Simulation summary

Sb2Se3 (Pnma), sheet, 1L by LDA => electron affinity (EA) 4.7 eV; vs experiment: Sb2Se3 (Pnma): electron affinity = 4.15 eV